Compound; Space group; Theory; Volume [Å³ per atom]
Mg1 Pb1 Sn1 Te4 Zn1; P2/m; DFT (PBEsol); 28.2
AlVO4 (aluminum vanadate); F-43m; hybrid DFT (HSE06); 20.7